We ran transition-state theory on ωB97M-V//r²SCAN+rVV10 on the reaction OH* + triazole → C2H2N3* + H2O (triazole = 1,2,4-triazole) on amorphous SiO2 with 4.1 OH per nm² (1.45 nm² cell, gas at 10 Pa) (remark: r2SCAN+rVV10 missed its lab check on sticking probabilities; one patch of a glass that a learned potential made; the slab has a lower form) and found that its log10 of the net rate per site in s⁻¹, ignoring competing reactions (150 °C) is -5.9, its log10 of the net rate per site in s⁻¹, ignoring competing reactions (250 °C) is -4.3, its log10 of the net rate per site in s⁻¹, ignoring competing reactions (350 °C) is -3.8 and its log10 of the net rate per site in s⁻¹, ignoring competing reactions (450 °C) is -3.5.